Calculated properties

[r²SCAN] CrAl5 in R-3c: partial DOS of Cr 3d states at EF per eV and Cr atom = 0.95, partial DOS of Al 3p states at EF per eV and Al atom = 0.14